Calculated properties

r2SCAN+rVV10 predicts that La2MnSnSe5 (space group Cmc2_1) has an electron mass (along a) of 0.58 m_e, an electron mass (along c) of 0.65 m_e and an electron mass (along b) of 3.0 m_e. r2SCAN+U predicts that NaZnVCl6 (space group P-31c) has an electron mass (in the ab plane) of 8.9 m_e and an electron mass (along c) of 20 m_e.